crystal  space group  system  theory  computed band gap E$_g$ [eV]  observed
Al$_2$S$_3$  Cc, #9  using the Ga$_2$S$_3$ cell parameters  GGA-PBE  2.74  unstrained Al2S3 (α, P61): band gap 4.1 eV (300 K)